Within rev-vdW-DF2, SiH(CH3)3(ads) → SiH(CH3)2(ads) + CH3(ads) on Mo(110) at an acac precoverage of 2.3 nm⁻² (1.75 nm² cell, acac: acetylacetonate) (remark: this method missed its lab check on clean surfaces' barriers; the layer has a lower arrangement that the search missed; only an estimate, as no saddle converged; the clean surface's cell may differ in width; further bonds break past the saddle) is found to have a change in transition-state energy from the clean surface, with both energies relative to the gas of 0.50 eV.

Within r2SCAN+rVV10//rev-vdW-DF2, the reaction N2H4* → 2 NH2* on Ir(111) precovered with 1.9 hfac per nm² (1.61 nm² cell, hfac: hexafluoroacetylacetonate) (remark: the same calculation in rev-vdW-DF2 missed its lab check on clean surfaces' barriers; the barrier may be too low, as DFT didn't follow the whole path; the clean surface's cell may differ in width) is found to have a change in transition-state energy from the clean surface, with both energies relative to the gas of -0.42 eV.

the reaction Ru(dmpd)2* + O* → Ru(CH3C(CH)CHC(CH2)CH3)(dmpd)* + OH* on Ru(10-15) precovered with 5.9 O per nm² (1.69 nm² cell, dmpd: 2,4-dimethylpentadienyl) was studied in optB88-vdW//rev-vdW-DF2 (remark: the same calculation in rev-vdW-DF2 missed its lab check on clean surfaces' barriers; the layer rearranges into a higher form than its reference, and a lower one may exist; the search may have missed a lower arrangement of the layer; it binds differently on the clean surface; the clean surface's cell may differ in width), where its change in transition-state energy from the clean surface, with both energies relative to the gas equals 2.64 eV.